compound, space group, case, theory, directional harmonic mean hole mass ⟨1/m_h*⟩⁻¹ [m0], energy relative to the unstrained structure [meV per atom], mean biaxial stress (tension positive) [GPa]
CdZn5S3Se3, Cm, -1.5% biaxial strain in the (100) plane, DFT (LDA), 0.322, 4.477, -2.154